{"formula": "Cl-terminated Si(100)-(2×1) (one Cl per dimer atom)", "case": "etch step Cl2(g) → Cl (on a further Si) + Cl (on a further Si and its neighbour Si), with the surface's Si-Si parted (the first reaction of Cl2 near the C-Si dimer bond of (*Si)2(*SiCl)CCl; C in place of the reacting Si atom), simulation cell of 1.18 nm²", "xc": "transition-state theory on rev-vdW-DF2//r2SCAN+rVV10", "remark": "r2SCAN+rVV10 missed its lab check on barriers; a higher saddle may lie on the way; a lower path may exist; another bond may react more easily", "log₁₀ of the barrier-crossing rate (s⁻¹ per free site) from the gas phase at 25 °C and 1 Torr": -0.3, "log₁₀ of the barrier-crossing rate (s⁻¹ per free site) from the gas phase at 250 °C and 1 Torr": 0.8, "log₁₀ of the barrier-crossing rate (s⁻¹ per free site) from the gas phase at 600 °C and 1 Torr": 1.5, "log10(k/s⁻¹) for barrier crossing from the adsorbed state at 25 °C": 6.6, "log10(k/s⁻¹) for barrier crossing from the adsorbed state at 250 °C": 8.6}
{"formula": "two-step thermal ALD of NiSi (Ni(TMEDA)Cl2 pulse, then SiH3N(CH3)2 pulse) on Ni/Si-terminated NiSi(010) in the b < a < c axis setting", "case": "doses: 10 Pa for 2 s then 100 Pa for 10 s, with 5 s purges, tmeda: tetramethylethylenediamine", "xc": "a mean-field microkinetic model on optB88-vdW//rev-vdW-DF2 (worse than guessing on published processes)", "remark": "this model missed its lab check; growth from the precursor alone may be false; the model has no sink for the precursor's carbon, so any that stays limits growth; some by-products' volatility is assumed; saturation is unsure, as dense layers rebuild the surface; self-limited growth, off the film's composition, with solid C favoured; the amount may depend on the film's assumed reach", "net number of Ni atoms deposited per unit area per cycle at 100 °C [atoms/nm²]": 18, "net number of Si atoms deposited per unit area per cycle at 100 °C [atoms/nm²]": 35, "net number of Ni atoms deposited per unit area per cycle at 200 °C [atoms/nm²]": 22, "net number of Si atoms deposited per unit area per cycle at 200 °C [atoms/nm²]": 44, "net number of Ni atoms deposited per unit area per cycle at 300 °C [atoms/nm²]": 24, "net number of Si atoms deposited per unit area per cycle at 300 °C [atoms/nm²]": 48}
{"formula": "amorphous InZnO_x (In/Zn = 1/1)", "case": "O atom (bonded to 2 In and 2 Zn; 3.27 Å from the defect) (the higher in coupling of 2 such) at an O vacancy with one H 4.2 Å away (charge +1; as H on metal; the missing O was bonded to 3 In and 1 Zn; the metals nearest to the vacant site are In at 2.0 Å, In at 2.3 Å, In at 2.5 Å, Zn at 2.6 Å and Zn at 2.6 Å)", "xc": "HSE06 on r2SCAN geometries", "remark": "such values missed their lab check; a learned potential made the glass", "nuclear quadrupole coupling constant C_Q of ¹⁷O [MHz]": 2.72}
{"formula": "Ru(0001), with a quarter layer of O in hcp hollows (2×2)", "case": "band of the torsion of CH3 bonded to N (mixed with the symmetric Ru-N stretch of N bonded to two C and two Ru; motion of the slab's own bonds; one mode per cell) at the reacting site after the step SiMe3(NMe2) → SiMe3* + NMe2*, 1.0 nm² cell", "xc": "rev-vdW-DF2", "remark": "such values missed their lab check in r2SCAN+rVV10; the product may have lower forms", "harmonic frequency [1/cm]": 342}
{"formula": "β-phase Si3N4 (0001) surface functionalized with NH2 at 6.0 groups/nm² and NH at 6.0 groups/nm²", "case": "etch step (*N)2(*NH)Si(CH3) + HF(g) → (*N)2(*NH)SiF + CH4(g) (HF replacing CH3), simulation cell of 1.50 nm²", "xc": "r2SCAN+rVV10", "zero-point contribution to the activation barrier measured from the adsorbed reactant [eV]": -0.09, "transition-state ZPVE relative to that of the separated reactants [eV]": -0.03, "ZPE correction to E_ads (before reaction) [eV]": 0.06, "zero-point contribution to ΔE_rxn from separated reactants to separated products [eV]": 0.04}
{"formula": "amorphous HfO2 with 6.7 F atoms/nm²", "case": "O atom (bonded to C; one of 5 alike) of intact adsorbed Mo(CO)6, 0.84 nm⁻² coverage", "xc": "r2SCAN on r2SCAN+rVV10 geometries", "remark": "one small patch, and a learned potential made the glass; the surface is metastable, as it has a lower form", "O Bader charge (ground state) [e]": -1.13, "atoms-in-molecules (AIM) charge on O with the core vacancy present and its charge counted [e]": -0.67, "core-hole-induced increase in the adsorbate's Bader electron count (overestimates CT)": 0.06, "highest minus lowest initial-state O 1s core-level shift (CLS) among like atoms [eV]": 0.30}
{"formula": "post-reaction complex of the ligand exchange Nb(C2H5)F4 + Zn(C2H5)2 → Nb(C2H5)2F3 + Zn(C2H5)F in the gas phase", "case": "singlet state", "xc": "ωB97X-D3(BJ)", "scissile Nb–F bond distance [Å]": 2.14, "Mayer bond order (MBO) of the Nb–F bond cleaved during the reaction": 0.37, "scissile Zn–C bond distance [Å]": 4.56, "Mayer bond order (MBO) of the Zn–C bond cleaved during the reaction": 0.00, "r_Nb–C (bond formed during the reaction) [Å]": 2.17, "Mayer bond order for the niobium–carbon bond established in the course of the reaction": 1.07}
{"formula": "NbC", "sg": "Fm-3m", "case": "migration of the B interstitial", "xc": "PBEsol on rescaled r2SCAN geometries", "remark": "not checked against measurements", "classical energy barrier to three-dimensional migration (no ZPE) [eV]": 1.49, "ZPE-corrected 3D migration barrier (ZPE from r2SCAN) [eV]": 1.48}
{"formula": "gaseous PH(NEt2)2", "case": "name: bis(diethylamino)phosphine", "xc": "binary-encounter-Bethe (BEB) theory on G0W0 levels//ωB97X-D3(BJ)", "remark": "not checked against measurements", "total ionization cross section at an incident electron energy of 10 eV [Å²]": 0.712, "total ionization cross section at an incident electron energy of 12 eV [Å²]": 1.74, "total ionization cross section at an incident electron energy of 15 eV [Å²]": 4.94, "total ionization cross section at an incident electron energy of 20 eV [Å²]": 12.3, "total ionization cross section at an incident electron energy of 30 eV [Å²]": 22.9, "total ionization cross section at an incident electron energy of 50 eV [Å²]": 31.4}
{"formula": "Al3Ru2", "sg": "I4/mmm", "case": "Nb-for-Al substitution (Nb_Al), most favorable crystallographically distinct site", "xc": "r2SCAN meta-GGA", "q_Bader(Nb) [e]": 1.34, "atomic magnetic moment of niobium [μ_B]": 0, "relaxation volume ΔV_rel [Å^3]": 5.3, "shortest Nb-Ru interatomic distance [Å]": 2.67, "shortest Nb-Al interatomic distance [Å]": 2.85}
{"formula": "α-cristobalite SiO2(101) surface with 4.9 single silanol groups/nm²", "case": "reaction O-H* + SiMe(NMe2)3 → O-SiMe(NMe2)2* + HNMe2 (first ligand exchange), in-plane supercell area of 1.63 nm²", "xc": "HSE06-D3(BJ)//r2SCAN+rVV10 with a ωB97M-V cluster correction", "remark": "r2SCAN+rVV10 missed its lab check on barriers", "activation energy E_a measured from the adsorbed state [eV]": 0.63, "ΔE‡ relative to separated reactants [eV]": -0.44, "reverse energy barrier from the product state before desorption [eV]": 1.06, "overall barrier E_b (biggest climb from any state to a downstream state, up to and including desorption) [eV]": 0.63}
{"formula": "a-In–Ga–Zn–O with cation ratio In:Ga:Zn = 1:4:1", "case": "In atom (bonded to 5 O at 2.08 to 2.34 Å), pristine structure from quench run 4", "xc": "HSE06 on r2SCAN geometries", "remark": "such values missed their lab check, which had only other elements; a learned potential made the glass", "¹¹⁵In quadrupolar coupling constant C_Q [MHz]": -275}